Simulation summary

Calculations on CrIrO4 (#109) with DFT (r2SCAN) yield a formation energy of -1.6 eV/atom.